Computed values

GaN in P-6m2; HSE06@PBE; computed minimum direct band gap: 2.834 eV [expt.: GaN (wurtzite, P63mc): band gap = 3.4 eV (at Γ)]